Computed values

Formula & System & Functional & Remark & Result \\
\hline
Si(nPr)(OMe)3 adsorbed on Ru(0001), with a full layer of H in fcc hollows & coverage 0.63 per nm², intact & rev-vdW-DF2 & not checked against measurements & adsorption energy (negative if bound) -0.68 eV \\
Sn(NMe2)4 adsorbed on fluorinated monoclinic HfO2(001), with 7.6 bridging F per nm² & coverage 0.95 per nm², intact & rev-vdW-DF2//r²SCAN+rVV10 & not checked against measurements; one of several forms of this termination; the surface is metastable, as it has a lower form & adsorption energy (negative if bound) -2.43 eV \\
ZnEt2 adsorbed on β-Si3N4(0001) with 6.0 F and 6.0 NH per nm² & coverage 0.67 per nm², intact & RPBE-D3//r²SCAN+rVV10 & not checked against measurements & adsorption energy (negative if bound) -0.51 eV \\
H2O/diamond(100)-2×1 (bare, symmetric dimers) & coverage 0.99 per nm², intact & RPA@PBEsol//r²SCAN+rVV10 & this method missed its lab check; at best metastable, as a reacted form is lower in r2SCAN+rVV10 & adsorption energy (negative if bound) -0.15 eV \\
MeSO3H adsorbed on bare Mo(110) & coverage 0.89 per nm², intact & r²SCAN+rVV10 & this method missed its lab check; at best metastable, as a reacted form is lower in r2SCAN+rVV10 & adsorption energy (negative if bound) -1.19 eV \\
atomic O adsorbed on α-quartz SiO2(10-10) with 7.6 vicinal silanols per nm² & coverage 0.76 per nm² & HSE06-D3//r²SCAN+rVV10 & the same calculation in r2SCAN+rVV10 missed its lab check; at best metastable, as a reacted form is lower in r2SCAN+rVV10; a bond of the surface opens & adsorption energy (negative if bound) -0.94 eV; adsorption energy (against half a free O2 molecule) 1.78 eV \\
BEt3 adsorbed on hydroxylated α-Al2O3(0001), with 15.3 bridging OH per nm² & coverage 0.73 per nm², intact & r²SCAN+rVV10 & not checked against measurements & adsorption energy (negative if bound) -0.75 eV \\
Mo(NMe2)4 adsorbed on TiN(111), with a full layer of O in the places of the next N & coverage 1.08 per nm², intact & r²SCAN+rVV10 & not checked against measurements; an idealized termination; a bond of the surface opens & adsorption energy (negative if bound) -1.68 eV \\